DFT results

formula; space group; case; functional; remark; result; observed
monoclinic AuF; P2₁/m, No. 11; -; r2SCAN+rVV10; may be too low, without LO-TO splitting; frequency of the highest phonon mode 428 1/cm; -
Mg2V3O8; C2/m; -; r2SCAN+U; -; "percent change in lattice parameter a per 1% change in volume 0.25; Δb/b (%) per 1% ΔV/V 0.42; Δc/c (%) per 1% ΔV/V 0.24"; -
rhombohedral CaRuF₆; R3̄, No. 148; -; r²SCAN; -; formation energy from the elements -2.84 eV/atom; -
orthorhombic CaLaSn₂; Amm2, No. 38; -; PBEsol+SOC; -; electrical resistivity at 300 K 72.0 μΩ-cm; -
Ca2MoO5; C2; -; r²SCAN; -; "frequency of the highest phonon mode 891 1/cm; highest zone-centre LO frequency 869 1/cm; average phonon wavenumber 358 1/cm; Debye temperature from the mean lattice vibrational frequency 686 K; largest phonon band gap 56 1/cm; E_ZPE 66.5 meV atom⁻¹"; -
AuAsO3; C2/m; holes; r2SCAN+SOC; The undoped crystal's own electrons and holes change the coefficient by 10 μV/K or more up to 10²⁰ per cm³ at 300 K, up to 10²⁰ at 600 K and up to 10²¹ at 900 K, and the second set's often at heavier doping and lower temperature too. Those values, of which some even have their sign reversed, hang on the overlap, and on giving electrons and holes the same relaxation time. r2SCAN can close a real gap. HSE06 gives these bands a gap of 0.30 eV; "Seebeck coefficient (1e+18 cm⁻³ doping, 900 K) -21 uV/K; Seebeck coefficient (1e+19 cm⁻³ doping, 900 K) -18 uV/K; Seebeck coefficient (1e+20 cm⁻³ doping, 900 K) 9 uV/K; Seebeck coefficient (1e+21 cm⁻³ doping, 900 K) 75 uV/K"; -
alumotantite (AlTaO₄); -; -; r²SCAN; -; "0 K compliance matrix element S11 3.45 1/TPa; 0 K compliance matrix element S22 2.98 1/TPa; 0 K compliance matrix element S33 3.18 1/TPa; 0 K compliance matrix element S12 -0.99 1/TPa; 0 K compliance matrix element S13 -1.17 1/TPa; 0 K compliance matrix element S23 -0.70 1/TPa"; -
rhombohedral KBe₂(BO₃)F₂; R32, No. 155; -; r²SCAN; -; "E_hull 0.0 meV atom⁻¹; cohesive energy of the solid 5.81 eV/atom; ρ 2.44 g/cm³"; density = 2.4 g/cm³ (single crystal)